First-principles data

Task: estimate the DFT-r2SCAN result for a (2 1 1)-oriented surface of Ta3TiN4 (Pm-3m, No. 221) (outermost layer Ta2N (out of Ta2N2), subsurface TiTaN2).
Answer: WF 4.3 eV

Task: estimate the r²SCAN with HSE06 band edges result for O at the F position in Au2ZnF8 (P21/c, No. 14) (Wyckoff position 4e at (0.07, 0.1, 0.19)) (remark: further charges may be stable).
Answer: no. of unpaired e⁻ (charge 0) 1 and no. of unpaired e⁻ (charge -1) 0.00